Calculated properties

| Compound | Symmetry | Case | Functional | Result |
|---|---|---|---|---|
| NbNi2Sn | Fm-3m | - | AM05 | density of states within about 0.4 eV of the Fermi energy 0.744 states/eV per atom |
| PtAu3 | C2/m | neutral Au vacancy (site 2 of 3), 32-atom cell | DFT (PBEsol) | density of states within about 0.4 eV of the Fermi energy 0.407 states/eV per atom |
| La4Ge2As | I-42d | Ga_Ge, 1 in 8 | DFT (r2SCAN) | density of states within about 0.4 eV of the Fermi energy 0.693 states/eV per atom |
| AuCuSn2 | P3m1 | Sb substituting for Sn (site 1 of 8), 1 in 24 | r2SCAN-L | density of states within about 0.4 eV of the Fermi energy 0.356 states/eV per atom |
| YNiAl2 | Cmcm | - | DFT-LDA | density of states within about 0.4 eV of the Fermi energy 0.470 states/eV per atom |
| Fe4CoAl2 | R-3m | Al_Fe (q = 0) (next to 4 Al, 3 Co and 7 Fe), 28-atom cell | hybrid DFT (HSE06) | density of states within about 0.4 eV of the Fermi energy 0.313 states/eV per atom; spin polarization near EF -28.54 %; total spin magnetic moment of the cell 44.35 μ_B; largest local spin magnetic moment μ_spin 2.931 μ_B |
| Sc2Cu2Bi | P4/mbm | V_Sc (q = 0), 30-atom cell | DFT (PBEsol) | density of states within about 0.4 eV of the Fermi energy 0.623 states/eV per atom |
| ZrPd6Bi | P4/mmm | - | hybrid DFT (HSE06) | density of states within about 0.4 eV of the Fermi energy 0.322 states/eV per atom |